Task: estimate the r²SCAN+rVV10 result for SnGeSe2 (P4/mmm) (remark: doubtful: the cell and its end members may not have kept one structure).
Answer: ΔH_mix relative to SnSe (Fm3̄m) and GeSe (Fm3̄m) 32.00 meV per atom